Calculated properties

When orthorhombic MgCd₂Zn₃O₆ (Pmmm, no. 47) is calculated with PBEsol (remark: doubtful: the cell and its end members may not have kept one structure), the energy of mixing from MgZnO2 and CdZnO2 in the Pmmm structure is 53.62 meV/atom.